Formula; Case; Theory; Remark; 200 °C forward rate constant per site at unit coverages, log10(k/s⁻¹); 300 °C forward rate constant per site at unit coverages, log10(k/s⁻¹); 400 °C forward rate constant per site at unit coverages, log10(k/s⁻¹)
the reaction Ru(EtCp)2* + H* → Ru(EtCp)* + EtCpH* on Ru(0001) precovered with 10.1 H per nm²; 1.59 nm² cell, EtCpH: 1-ethylcyclopentadiene; harmonic transition-state theory on rev-vdW-DF2; "this method missed its lab check on clean surfaces' barriers; the search may have missed a lower arrangement of the layer; the path may rise further; only an estimate, as no saddle converged; may be too fast, as any rise to the separated fragments isn't counted"; 1.6; 3.6; 5.0